Calculated properties

Q: What does optB86b-vdW give for C2 Sc2 V1 (No. 15)?
A: The near-Fermi-level density of states (DOS, window half-width ≈ 0.2 eV) is 0.556 states/eV per atom.

Task: estimate the LC-ωPBE result for Cs2PdF3Cl (Amm2).
Answer: average volume per atom 27.3 Å³/atom

Q: What does r²SCAN give for CsTlTeSe4 (Cm) (remark: without LO-TO splitting)?
A: The highest Γ-point phonon frequency is 259 cm-1.

Q: What does SCAN+rVV10 give for Br1 H2 La1 (No. 166)?
A: The formation energy per atom is -1.36 eV atom⁻¹.